Simulation summary

PET-OMAD-S (machine-learned potential) predicts that cubic SrCaAgBi (space group #216) has a longitudinal speed of sound in a polycrystal of 3.155 km/s, a transverse speed of sound in a polycrystal of 1.793 km/s and an elastic Debye temperature of 193.2 K.